DFT results

| Formula | Symmetry | System | Method | Number of unpaired spins in charge state +1 | Number of unpaired spins in charge state 0 | Number of unpaired spins in charge state -1 |
|---|---|---|---|---|---|---|
| MgO₂ | Pa3̄ | Cl substitutional on O (Cl_O) | r2SCAN with HSE06 band edges | 0.00 | 1 | 0.00 |